{"compound": "(101) surface of α-cristobalite SiO₂ with a single-silanol density of 4.9 nm⁻²", "system": "C atom (in C5H5FeO3; bonded to H, 2 C and Fe; one of 3 alike) of the adsorbed product of the step O-Fe(C5H5)* + O3 → O-Fe(C5H5O3)* (earlier: FeCp2 binds at O-H and loses Cp as CpH), coverage 0.61 per nm²", "method": "HSE06 ΔSCF on r²SCAN+rVV10 geometries", "remark": "its lab check passed, but had no case like this; the product may have lower forms; less sure, as electrons probably drifted into a level that the hole pulls down", "C 1s binding energy (referenced to the vacuum level of the adsorbate-free surface, calibrated to one measured line) [eV]": 290.24}
{"compound": "OH-terminated m-HfO₂(1̄11) (terminal OH: 2.3 nm⁻², bridging OH: 2.3 nm⁻²)", "system": "C atom (bonded to O and 3 C) of intact adsorbed tBuOH, coverage 0.76 per nm²", "method": "PBEsol ΔSCF on r²SCAN+rVV10 geometries", "remark": "its lab check passed, but had no case like this", "C 1s binding energy (referenced to the vacuum level of the adsorbate-free surface, calibrated to one measured line) [eV]": 291.94}
{"compound": "amorphous Al₂O₃ with a surface OH density of 7.2 nm⁻²", "system": "C atom (in C16H41N4Ta; bonded to 3 H and C; one of 9 alike) of reacted Ta(NtBu)(NEt2)3 (turned into C16H41N4Ta (with H2 from the slab, on O)), coverage 0.45 per nm²", "method": "HSE06 ΔSCF on r²SCAN+rVV10 geometries", "remark": "its lab check passed, but had no case like this; one small patch, and a learned potential made the glass; the surface is metastable, as it has a lower form; other products may be lower", "C 1s binding energy (referenced to the vacuum level of the adsorbate-free surface, calibrated to one measured line) [eV]": 289.80}